rhombohedral Ni3TeO6 [R3, #146] / BEEF-vdW / net magnetic moment 0.20 μB per atom